Pnma GeSe(001) on I-42m Cu2CdSnTe4(101) by r2SCAN+rVV10 -> work of separation W_sep 0.401 J/m2, shortest interatomic distance across the interface 2.75 Å, interface dipole Δ -0.228 eV
BaAg2(112) [Imma]/CoSi2(110) [Fm-3m] stack by r2SCAN+rVV10 -> work of separation W_sep 1.97 J/m2, shortest interatomic distance across the interface 2.49 Å, contact potential difference -2.36 eV
Ba2Nb5O9(001) [P4/mmm]/TaN(100) [Fm-3m] stack by r2SCAN+rVV10 -> work of separation W_sep 1.33 J/m2, shortest interatomic distance across the interface 2.36 Å, contact potential difference -0.0513 eV
GeS(100) [Pnma]/SiSe2(100) [Ibam] stack by r2SCAN+rVV10 -> work of separation W_sep 0.169 J/m2, shortest interatomic distance across the interface 3.36 Å, interface dipole Δ 0.111 eV
R-3c InBO3(10-11) on P2/c InTaO4(010) by r2SCAN+rVV10 -> work of separation W_sep 1.32 J/m2, shortest interatomic distance across the interface 2.06 Å, interface dipole Δ -0.159 eV
Ca(111) [Fm-3m]/CaMg2Bi2(0001) [P-3m1] stack by r2SCAN+rVV10 (remark: this method failed a lab check: work of separation) -> work of separation W_sep 0.928 J/m2
V6Si5(110) [Ibam]/Ru(0001) [P63/mmc] stack by r2SCAN+rVV10 -> work of separation W_sep 5.18 J/m2, shortest interatomic distance across the interface 2.24 Å, contact potential difference -0.279 eV
Al(100) [Fm-3m]/HfH2(101) [I4/mmm] stack, lattice match 2 by r2SCAN+rVV10 -> work of separation W_sep 2.23 J/m2, shortest interatomic distance across the interface 2.17 Å, contact potential difference 0.540 eV